{"compound": "CaPdPb", "space_group": "Pnma, No. 62", "system": "at the r2SCAN equilibrium geometry, lattice constants ordered b < a < c", "method": "r2SCAN with spin–orbit coupling", "ballistic conductance per area (across the (111) plane) [×10¹⁵ S/m²]": 0.353}
{"compound": "Li2AgGe", "space_group": "R-3m", "system": "r2SCAN structure", "method": "LAK", "ballistic conductance per area (across the (0001) plane) [×10¹⁵ S/m²]": 0.172, "ballistic conductance per area (across the (10-10) plane) [×10¹⁵ S/m²]": 0.395, "ballistic conductance per area (across the (11-20) plane) [×10¹⁵ S/m²]": 0.386, "ballistic conductance per area (across the (10-11) plane) [×10¹⁵ S/m²]": 0.394}
{"compound": "Heusler AgAuZn2", "method": "LAK", "remark": "not checked against measurements", "ballistic conductance per area (across the (001) plane) [×10¹⁵ S/m²]": 0.877, "ballistic conductance per area (across the (110) plane) [×10¹⁵ S/m²]": 0.857, "ballistic conductance per area (across the (111) plane) [×10¹⁵ S/m²]": 0.888, "ballistic conductance per area (mean over all planes) [×10¹⁵ S/m²]": 0.872}
{"compound": "Pd3TlH", "space_group": "Pm-3m, No. 221", "system": "DFT-r2SCAN optimised crystal structure", "method": "r2SCAN with spin–orbit coupling", "ballistic conductance per area (across the (001) plane) [×10¹⁵ S/m²]": 0.158, "ballistic conductance per area (across the (110) plane) [×10¹⁵ S/m²]": 0.159, "ballistic conductance per area (across the (111) plane) [×10¹⁵ S/m²]": 0.159}
{"compound": "MnP-type palladium monosilicide", "method": "LAK", "remark": "not checked against measurements", "ballistic conductance per area (across the (111) plane) [×10¹⁵ S/m²]": 0.552, "ballistic conductance per area (mean over all planes) [×10¹⁵ S/m²]": 0.549}
{"compound": "YPtGe", "space_group": "Pnma, No. 62", "system": "at the r2SCAN equilibrium geometry, lattice constants ordered b < a < c", "method": "r2SCAN with spin–orbit coupling", "ballistic conductance per area (across the (111) plane) [×10¹⁵ S/m²]": 0.460}
{"compound": "indium triphosphide", "space_group": "R-3m, No. 166", "system": "DFT-r2SCAN optimised crystal structure", "method": "r²SCAN", "ballistic conductance per area (across the (0001) plane) [×10¹⁵ S/m²]": 0.0847, "ballistic conductance per area (across the (10-10) plane) [×10¹⁵ S/m²]": 0.0827, "ballistic conductance per area (across the (11-20) plane) [×10¹⁵ S/m²]": 0.0824, "ballistic conductance per area (across the (10-11) plane) [×10¹⁵ S/m²]": 0.0818}
{"compound": "Ta2Be", "space_group": "I4/mcm, No. 140", "system": "DFT-r2SCAN optimised crystal structure", "method": "r2SCAN with spin–orbit coupling", "ballistic conductance per area (across the (001) plane) [×10¹⁵ S/m²]": 0.693, "ballistic conductance per area (across the (100) plane) [×10¹⁵ S/m²]": 0.538, "ballistic conductance per area (across the (110) plane) [×10¹⁵ S/m²]": 0.555, "ballistic conductance per area (across the (101) plane) [×10¹⁵ S/m²]": 0.663, "ballistic conductance per area (across the (111) plane) [×10¹⁵ S/m²]": 0.643}
{"compound": "Li2AuSn2", "space_group": "I41/amd", "system": "r2SCAN structure", "method": "LAK", "ballistic conductance per area (across the (001) plane) [×10¹⁵ S/m²]": 0.318, "ballistic conductance per area (across the (100) plane) [×10¹⁵ S/m²]": 0.420, "ballistic conductance per area (across the (110) plane) [×10¹⁵ S/m²]": 0.422, "ballistic conductance per area (across the (101) plane) [×10¹⁵ S/m²]": 0.418, "ballistic conductance per area (across the (111) plane) [×10¹⁵ S/m²]": 0.420}
{"compound": "Heusler Cu2HfAl", "space_group": "Fm-3m, No. 225", "method": "r²SCAN", "remark": "not checked against measurements", "ballistic conductance per area (across the (001) plane) [×10¹⁵ S/m²]": 0.589, "ballistic conductance per area (across the (110) plane) [×10¹⁵ S/m²]": 0.629, "ballistic conductance per area (across the (111) plane) [×10¹⁵ S/m²]": 0.672, "ballistic conductance per area (mean over all planes) [×10¹⁵ S/m²]": 0.634}
{"compound": "LaRhAs", "space_group": "I41md, No. 109", "system": "DFT-r2SCAN optimised crystal structure", "method": "HSE06", "ballistic conductance per area (across the (001) plane) [×10¹⁵ S/m²]": 0.234, "ballistic conductance per area (across the (100) plane) [×10¹⁵ S/m²]": 0.329, "ballistic conductance per area (across the (110) plane) [×10¹⁵ S/m²]": 0.396, "ballistic conductance per area (across the (101) plane) [×10¹⁵ S/m²]": 0.335, "ballistic conductance per area (across the (111) plane) [×10¹⁵ S/m²]": 0.395}
{"compound": "SrAg", "space_group": "Pnma", "system": "r2SCAN structure, axes b < c < a", "method": "r²SCAN", "ballistic conductance per area (across the (111) plane) [×10¹⁵ S/m²]": 0.345}
{"compound": "dihafnium silicide", "space_group": "I4/mcm, No. 140", "method": "r²SCAN", "remark": "not checked against measurements", "ballistic conductance per area (across the (001) plane) [×10¹⁵ S/m²]": 0.505, "ballistic conductance per area (across the (100) plane) [×10¹⁵ S/m²]": 0.272, "ballistic conductance per area (across the (110) plane) [×10¹⁵ S/m²]": 0.268, "ballistic conductance per area (across the (101) plane) [×10¹⁵ S/m²]": 0.445, "ballistic conductance per area (across the (111) plane) [×10¹⁵ S/m²]": 0.406, "ballistic conductance per area (mean over all planes) [×10¹⁵ S/m²]": 0.368}
{"compound": "Lu2Ni12P7", "space_group": "P-6", "system": "r2SCAN structure", "method": "r2SCAN with spin–orbit coupling", "ballistic conductance per area (across the (0001) plane) [×10¹⁵ S/m²]": 0.415, "ballistic conductance per area (across the (10-10) plane) [×10¹⁵ S/m²]": 0.162, "ballistic conductance per area (across the (11-20) plane) [×10¹⁵ S/m²]": 0.163, "ballistic conductance per area (across the (10-11) plane) [×10¹⁵ S/m²]": 0.383}
{"compound": "TaRuP", "space_group": "Pnma, No. 62", "system": "at the r2SCAN equilibrium geometry, lattice constants ordered b < a < c", "method": "HSE06", "ballistic conductance per area (across the (111) plane) [×10¹⁵ S/m²]": 0.183}
{"compound": "SrNbO3", "space_group": "Pnma", "system": "r2SCAN structure, axes a < c < b", "method": "PBEsol", "ballistic conductance per area (across the (001) plane) [×10¹⁵ S/m²]": 0.512, "ballistic conductance per area (across the (100) plane) [×10¹⁵ S/m²]": 0.517, "ballistic conductance per area (across the (010) plane) [×10¹⁵ S/m²]": 0.444, "ballistic conductance per area (across the (110) plane) [×10¹⁵ S/m²]": 0.534, "ballistic conductance per area (across the (101) plane) [×10¹⁵ S/m²]": 0.451, "ballistic conductance per area (across the (011) plane) [×10¹⁵ S/m²]": 0.531}
{"compound": "Pd5AgP", "space_group": "P4/mmm, No. 123", "system": "DFT-r2SCAN optimised crystal structure", "method": "r2SCAN with spin–orbit coupling", "ballistic conductance per area (across the (001) plane) [×10¹⁵ S/m²]": 0.572, "ballistic conductance per area (across the (100) plane) [×10¹⁵ S/m²]": 0.546, "ballistic conductance per area (across the (110) plane) [×10¹⁵ S/m²]": 0.581, "ballistic conductance per area (across the (101) plane) [×10¹⁵ S/m²]": 0.565, "ballistic conductance per area (across the (111) plane) [×10¹⁵ S/m²]": 0.575}
{"compound": "Al6Re", "space_group": "Cmcm, No. 63", "method": "TASK", "remark": "not checked against measurements", "ballistic conductance per area (across the (111) plane) [×10¹⁵ S/m²]": 0.253, "ballistic conductance per area (mean over all planes) [×10¹⁵ S/m²]": 0.257}
{"compound": "Cu2Cd Laves phase", "space_group": "P63/mmc, No. 194", "method": "RPBE", "remark": "not checked against measurements", "ballistic conductance per area (across the (0001) plane) [×10¹⁵ S/m²]": 0.704, "ballistic conductance per area (across the (10-10) plane) [×10¹⁵ S/m²]": 0.778, "ballistic conductance per area (across the (11-20) plane) [×10¹⁵ S/m²]": 0.804, "ballistic conductance per area (across the (10-11) plane) [×10¹⁵ S/m²]": 0.772, "ballistic conductance per area (mean over all planes) [×10¹⁵ S/m²]": 0.771}
{"compound": "δ-TaNi3", "system": "crystal structure from r2SCAN, cell edges a, c, b in order of increasing length", "method": "r²SCAN", "ballistic conductance per area (across the (001) plane) [×10¹⁵ S/m²]": 0.339, "ballistic conductance per area (across the (100) plane) [×10¹⁵ S/m²]": 0.607, "ballistic conductance per area (across the (010) plane) [×10¹⁵ S/m²]": 0.684, "ballistic conductance per area (across the (110) plane) [×10¹⁵ S/m²]": 0.600, "ballistic conductance per area (across the (101) plane) [×10¹⁵ S/m²]": 0.532, "ballistic conductance per area (across the (011) plane) [×10¹⁵ S/m²]": 0.538}
{"compound": "TiIrSi", "space_group": "Pnma, No. 62", "system": "at the r2SCAN equilibrium geometry, lattice constants ordered b < a < c", "method": "PBEsol", "ballistic conductance per area (across the (111) plane) [×10¹⁵ S/m²]": 0.420}
{"compound": "Heusler LuPd2In", "space_group": "Fm-3m, No. 225", "system": "DFT-r2SCAN optimised crystal structure", "method": "r²SCAN", "ballistic conductance per area (across the (001) plane) [×10¹⁵ S/m²]": 0.700, "ballistic conductance per area (across the (110) plane) [×10¹⁵ S/m²]": 0.745, "ballistic conductance per area (across the (111) plane) [×10¹⁵ S/m²]": 0.788}
{"compound": "NbPS", "space_group": "Immm", "system": "r2SCAN structure, axes a < b < c", "method": "PBEsol", "ballistic conductance per area (across the (111) plane) [×10¹⁵ S/m²]": 0.418}
{"compound": "Ca2Ni12As7", "space_group": "P-6, No. 174", "system": "DFT-r2SCAN optimised crystal structure", "method": "r2SCAN with spin–orbit coupling", "ballistic conductance per area (across the (0001) plane) [×10¹⁵ S/m²]": 0.600, "ballistic conductance per area (across the (10-10) plane) [×10¹⁵ S/m²]": 0.302, "ballistic conductance per area (across the (11-20) plane) [×10¹⁵ S/m²]": 0.299, "ballistic conductance per area (across the (10-11) plane) [×10¹⁵ S/m²]": 0.558}